{"formula": "gas-phase reaction [AlH2F]2 → 2 AlH2F", "xc": "PBE0-D3(BJ)", "remark": "not checked against measurements", "dissociation enthalpy ΔH at 298 K [kJ mol⁻¹]": 178.8, "entropy change of the reaction at 298 K and 1 bar [J/(mol K)]": 175}
{"formula": "reduced-density amorphous InGaZnO₄ (ρ = 4.75 g cm⁻³)", "case": "Ga atom (with a share of the trapped electrons; neighbours O at 1.89, 1.93 and 1.94 Å; nearest metal Zn at 2.82 Å; 1.9 Å from the defect) at an O vacancy (charge 0; the missing O was bonded to 2 In, 1 Ga and 1 Zn; nearest metals Zn at 1.8 Å, Ga at 1.9 Å, In at 2.6 Å, In at 2.6 Å and Ga at 3.3 Å)", "xc": "DFT (r2SCAN)", "remark": "not checked against measurements; a learned potential made the glass; with the core hole its sign may differ", "Ga 1s BE shift (initial state only) vs. mean Ga BE of the defect-free film [eV]": -0.09, "initial-state ΔBE(Ga 1s) vs. the same atom without the defect [eV]": -0.15}
{"formula": "gas-phase dissociation S(OH)(OiPr) → S(OH) + OiPr", "xc": "r2SCAN-D4//ωB97X-D3(BJ)", "remark": "not checked against measurements", "BDE at 0 K [eV]": 2.63}
{"formula": "lone Mo ad-atom on Ag(110)", "xc": "RPBE", "remark": "the same calculation in r2SCAN+rVV10 missed its lab check on metal adatoms; the adatom is metastable, as it's lower once it enters or rearranges the surface", "E_ad, free-atom reference (negative for exothermic adsorption) [eV]": -1.941}
{"formula": "Pca2_1 Hf₀.₅Zr₀.₅O₂ (111) slab in vacuum (5 cation layers)", "case": "c as the polar axis, Hf layers alternating with Zr layers, each surface carrying 2 adsorbed H₂O per 45 Å²", "xc": "PBEsol on r2SCAN+rVV10 geometries", "remark": "the same calculation in r2SCAN+rVV10 missed its lab check; includes the effect of the field from its faces' net charge", "E_ads per H₂O on the clean slab (negative if exothermic) [eV]": -1.390}
{"formula": "α-quartz silica", "sg": "P3₂21", "case": "Cu-C pair (Cuᵢ–C_Si), charge +2, spin 1/2, about C1 symmetry, nucleus: Cu with 3 O at 1.80 to 2.14 Å and 1 Si at 2.61 Å, part of the defect and with the most spin", "xc": "PBEsol on HSE06 geometries", "remark": "transition-metal guests' couplings missed their lab check; much of the isotropic part may be the PAW potential's error; the orbital term is left out, and may be large", "isotropic ⁶³Cu HFCC [MHz]": 683}
{"formula": "aqueous equilibrium [Cu(H2O)6]²⁺ + C10H12N2O8⁴⁻ ⇌ [Cu(C10H12N2O8)]²⁻ + 6 H2O", "case": "ligand, in any protonation state: ethylenediaminetetraacetate", "xc": "r2SCAN-D4/SMD//B3LYP-D4 with no outer waters", "remark": "the same calculation in ωB97M-V/SMD missed its lab check; the method's mean absolute error on like measurements is 8.8 log units", "log K for binding at 25 °C": 50.8}
{"formula": "gas-phase reaction AlBr3(NMe3) → AlBr3 + NMe3", "xc": "CCSD(T)//PBE0-D3(BJ)", "bond dissociation energy at 298 K (as an enthalpy) [kJ mol⁻¹]": 183.0}
{"formula": "the gas-phase reaction TiF4 → TiF3 + F", "xc": "CCSD(T)//PBE0-D3(BJ)", "bond dissociation energy at 298 K (as an enthalpy) [kJ mol⁻¹]": 552.2}
{"formula": "POF₃ on the (0001) surface of cobalt", "xc": "r2SCAN+rVV10//rev-vdW-DF2", "remark": "the same calculation in rev-vdW-DF2 missed its lab check; some starts fell apart, so it may be short-lived", "adsorbate binding energy (negative = attractive) [eV]": -0.49, "formation energy ΔE_f with respect to gaseous H₂O, PH₃, HF and H₂ [eV]": -2.53}
{"formula": "clean ruthenium (0001) surface", "case": "reaction Ru(EtCp)2 → C14H17Ru* + H* (by C-H scission; Ru(EtCp)2 = bis(ethylcyclopentadienyl)ruthenium) at a full inhibitor layer of 2,2,6,6-tetramethyl-3,5-heptanedione (enol) (bound by Hthd → C11H19O2* + ½ H2; 1.9 per nm²), less one molecule per cell,, cell footprint 1.57 nm²", "xc": "optB88-vdW//r2SCAN+rVV10", "remark": "not checked against measurements; the inhibitors move aside, over an unknown barrier", "TS energy relative to separated reactants [eV]": -0.35, "transition-state energy relative to the adsorbed state [eV]": 0.86, "inhibitor-induced shift in transition-state energy (inhibited minus uninhibited surface, each at its best site) [eV]": 1.33, "ΔE, separated reactants → adsorbed products [eV]": -1.06}
{"formula": "hydroxylated monoclinic ZrO2(-111), with 4.5 bridging OH per nm²", "case": "reaction O-Zr(C5H5)(NMe2)2* → O-Zr(C5H5)(NMeCH2)* + HNMe2 (hydrogen transfer between ligands; following O-H* + ZrCp(NMe2)3 → O-Zr(C5H5)(NMe2)2* + HNMe2; the grafted Zr is bonded to two O of the surface), 1.33 nm² cell", "xc": "r2SCAN+rVV10", "remark": "not checked against measurements", "E_a [eV]": 2.06, "E_a,rev (from adsorbed products) [eV]": 0.31, "overall barrier height, largest energy difference between any state and a later, higher one, counting desorption [eV]": 2.42}
{"formula": "gas-phase reaction Si(iPr)4 → Si(iPr)3 + iPr", "xc": "a collision-limit estimate on ωB97M-V//PBE0-D3(BJ)", "remark": "not checked against measurements", "log10 of the upper limit to the high-pressure-limit rate constant (s⁻¹) at 200 °C": -17.1, "log10 of the upper limit to the high-pressure-limit rate constant (s⁻¹) at 300 °C": -10.4, "log10 of the upper limit to the high-pressure-limit rate constant (s⁻¹) at 400 °C": -5.7}
{"formula": "CH₃C(CH)NCCHN(ads) → CH₃C(CH)NC(ads) + HCN(ads) on mixed-terminated (Co/Si) CoSi(100)", "xc": "RPBE//rev-vdW-DF2", "activation barrier relative to the adsorbed reactant [eV]": 1.08}
{"formula": "interstitial F in a stack of orthorhombic Hf0.5Zr0.5O2 between W(001) electrodes", "case": "1.9 Å from the electrode's outer plane at interface 1, 7.5×10¹³ per cm²", "xc": "DFT (r2SCAN)", "remark": "one site in one model; not checked against measurements", "formation energy at the Fermi energy of the electrode, using the F₂ molecule as the chemical potential reference [eV]": -4.71}
{"formula": "2H-tungsten disulfide", "sg": "P6₃/mmc", "case": "Al substituting for W, under the most favourable growth conditions for the dopant, Δμ_Al = -3.15 eV and Δμ_W = -2.74 eV relative to the elemental phases", "xc": "r2SCAN+rVV10 with HSE06 band edges", "remark": "not checked against measurements", "charge-state -2 formation energy (E_F at the VB maximum) [eV]": 4.75, "charge-state -3 formation energy (E_F at the VB maximum) [eV]": 6.32}
{"formula": "bimolecular gas-phase addition step N₂H₄ + WOCl₄ → W(NH₂NH)(OH)Cl₄", "xc": "r2SCAN-D4//ωB97X-D3(BJ)", "remark": "not checked against measurements", "enthalpy change of the reaction at 298 K [kJ mol⁻¹]": -42.4}
{"formula": "CoI₂* → CoI* + I* on the Si-terminated CoSi₂(111) surface", "xc": "harmonic transition-state theory on RPBE//rev-vdW-DF2", "log10 of the forward rate coefficient in s⁻¹ at 200 °C": 9.0, "log10 of the forward rate coefficient in s⁻¹ at 300 °C": 9.6, "log10 of the forward rate coefficient in s⁻¹ at 400 °C": 10.0, "log10 of the reverse rate constant in s⁻¹ at 300 °C, per site at unit coverages": 8.6}
{"formula": "Pca2_1 HfO₂ (001) slab in vacuum (6 cation layers)", "case": "c-axis polarization, 26 Å² cell, 3 H₂O added to each surface, 1 H⁺ relocated from the positively poled to the negatively poled surface", "xc": "r2SCAN+rVV10", "remark": "not checked against measurements", "layer-averaged bond length for cation layer 1 (layer 1 at the positive polar face) [Å]": 2.127, "layer-averaged bond length for cation layer 2 (layer 1 at the positive polar face) [Å]": 2.133, "layer-averaged bond length for cation layer 3 (layer 1 at the positive polar face) [Å]": 2.132, "layer-averaged bond length for cation layer 4 (layer 1 at the positive polar face) [Å]": 2.131, "layer-averaged bond length for cation layer 5 (layer 1 at the positive polar face) [Å]": 2.132, "layer-averaged bond length for cation layer 6 (layer 1 at the positive polar face) [Å]": 2.126}
{"formula": "amorphous oxide with a metal composition of In:Ga:Zn = 2:1:3", "case": "Ga atom (bonded to 4 O; 3.30 Å from the defect) at interstitial H (charge +1; as a hydroxyl; nearest metals Zn at 2.3 Å, In at 2.3 Å, Zn at 2.4 Å, Ga at 2.7 Å and Zn at 3.0 Å)", "xc": "HSE06 on r2SCAN geometries", "remark": "such values missed their lab check; a learned potential made the glass", "⁷¹Ga quadrupolar coupling constant C_Q [MHz]": 17.3}
{"formula": "near-interface Ge vacancy in a pseudomorphic Si₀.₇₅Ge₀.₂₅/Si(001) heterostructure", "case": "0.7 Å into the Si₀.₇₅Ge₀.₂₅ from interface 1, site bonded to 4 Si", "xc": "DFT (r2SCAN)", "remark": "one site in one model; a nearby site is lower; a lower state of another sort isn't counted; the same calculation in HSE06 missed its lab check", "effective correlation energy U for defect charge q = +1 [eV]": 0.04}
{"formula": "Ti(CH3)2Cp2 adsorbed on Si-terminated TiSi(210) (axes b < c < a)", "xc": "detailed balance with unit sticking on r2SCAN+rVV10//rev-vdW-DF2", "remark": "the same calculation in rev-vdW-DF2 missed its lab check on binding energies", "log10 of the desorption rate constant in s⁻¹ at 200 °C": 6.3, "log10 of the desorption rate constant in s⁻¹ at 300 °C": 8.2, "log10 of the desorption rate constant in s⁻¹ at 400 °C": 9.6}
{"formula": "reconstructed clean β-Ga₂O₃(010) surface after replacement of 10.2 O atoms per nm² with 2 F each", "case": "reaction O(surface) + 2 HF(g) → 2 F(surface) + H2O(g), simulation cell with a 1.37 nm² cross-section parallel to the surface", "xc": "rev-vdW-DF2//r2SCAN+rVV10", "remark": "not checked against measurements; a rebuilt layer, which a real surface needn't reach", "cumulative average reaction energy up to this coverage, starting from zero [eV]": -1.36, "mean ΔE_rxn from 7.3 nm⁻² up to this coverage [eV]": -0.73}
{"formula": "rhodium silicide", "sg": "Pnma", "case": "B in an interstitial position, in 1 bar B₂H₆ + 1 bar H₂, provided no compound precipitates", "xc": "DFT (r2SCAN)", "remark": "not checked against measurements", "log₁₀ c_eq (dissolved B atoms per host atom, T = 100 °C)": -12.9, "log₁₀ c_eq (dissolved B atoms per host atom, T = 400 °C)": -4.9}
{"formula": "bimolecular gas-phase addition step SiH₂Cl₂ + MoO₂Cl₂ → MoO(SiH₂ClO)Cl₃", "xc": "transition-state theory with Eckart tunneling on PW6B95-D3(BJ)//ωB97X-D3(BJ)", "remark": "not checked against measurements; may be far slower at low pressure", "log10 k at 100 °C (high-pressure limit, k in cm³ molecule⁻¹ s⁻¹)": -24.8, "log10 k at 200 °C (high-pressure limit, k in cm³ molecule⁻¹ s⁻¹)": -22.8, "log10 k at 300 °C (high-pressure limit, k in cm³ molecule⁻¹ s⁻¹)": -21.4, "log10 k at 400 °C (high-pressure limit, k in cm³ molecule⁻¹ s⁻¹)": -20.5}
{"formula": "molybdenum", "sg": "Im3̄m", "case": "isolated 0.16 nm thick (100) slab, 1-atomic-layer slab", "xc": "DFT (r2SCAN)", "remark": "the relaxation wasn't fully converged; magnetic here, unlike the bulk, perhaps spuriously", "N(E_F) [states/(eV atom)]": 1.12}
{"formula": "reaction of the HF₂⁻ anion with SiH₂(OH)–Ge(GeH₃)₃ (model compound for SiGe) that cleaves the Si–Ge linkage in water", "case": "associative attack at 1 molar etchant, with 3 more water molecules included explicitly", "xc": "LC-ωPBE-D3(BJ)/SMD//B3LYP-D4", "remark": "this method missed its lab check", "G(reactant complex) − G(separated reactants) at 25 °C [kJ mol⁻¹]": 23.2, "free energy of activation from the separated reactants to the first transition state at 25 °C (Si–F bond formation with 2 hydrogen transfers) [kJ mol⁻¹]": 52.3, "relative Gibbs energy of intermediate 1 (adduct, 25 °C, separated reactants = 0) [kJ mol⁻¹]": 36.9, "ΔG of the second intermediate vs. separated reactants (bond broken, new group bound to the center, 25 °C) [kJ mol⁻¹]": 38.1, "Gibbs free energy of TS3 (H transfer) relative to the separated reactants at 25 °C [kJ mol⁻¹]": 33.6, "relative Gibbs energy of the post-reaction complex (25 °C, separated reactants as zero) [kJ mol⁻¹]": -68.7}
{"formula": "wz-GaN with a cation-site La concentration of 8.33%", "case": "(0001) film, in-plane biaxial strain -1%, a single quasi-random Ga₄₄La₄N₄₈ configuration", "xc": "DFT (PBEsol)", "remark": "the same calculation in r2SCAN+rVV10 missed its lab check", "ordinary component of the high-frequency dielectric tensor, E ⊥ c": 6.28, "optical dielectric constant along the c-axis": 6.51}
{"formula": "La- and Ta-codoped o-ZrO₂ (Pca2₁), La at 6.25% and Ta at 6.25% of the cation sublattice", "case": "zero stress, single Zr₂₈La₂Ta₂O₆₄ SQS cell, homogeneous polarization switching with polar and spacer layers interchanged", "xc": "r2SCAN+rVV10", "remark": "not checked against measurements", "transition-state energy for polarization switching, relative to the initial polar state [meV per formula unit]": 28.9, "energy of the switched state referenced to the as-built state, dopants staying on the same sites [meV per formula unit]": -3.6, "spontaneous polarization P_s (half the switched charge along c) [μC/cm2]": 51.9}
{"formula": "non-crystalline In-Zn oxide of metal composition In:Zn = 5:1", "case": "O atom (bonded to 3 In and 1 Zn at 1.97 to 2.29 Å), quenched sample no. 2, free of defects", "xc": "HSE06 on r2SCAN geometries", "remark": "such values missed their lab check; a learned potential made the glass", "nuclear quadrupole coupling constant C_Q of ¹⁷O [MHz]": 2.02}
{"formula": "gas-phase reaction cyclo[C(CH2CH3)CH2CH2CHCHCH] → cyclo[C(CH2CH3)CH2CHCHCHCH] + H", "xc": "a collision-limit estimate on r2SCAN-D4//PBE0-D3(BJ) with Lindemann falloff", "remark": "not checked against measurements", "log10 of the upper limit to the rate constant in s⁻¹ at 300 °C in 100 Pa of N₂": -9.4}
{"formula": "gaseous HfH(NMe2)3", "case": "name: tris(dimethylamido)hydridohafnium", "xc": "ωB97M-V//ωB97X-D3(BJ)", "remark": "more diffuse functions might bind the anion more; the ion is at best metastable", "Hf 5d weight in the excess-electron MO of the relaxed anion [%]": 54, "Hf 6s weight in the excess-electron MO of the relaxed anion [%]": 16, "N 2p weight in the excess-electron MO of the relaxed anion [%]": 4, "weight of the relaxed anion's excess-electron orbital outside the span of the occupied free-atom shells [%]": 18, "RMS radius of the excess-electron orbital in the relaxed anion [Å]": 2.4}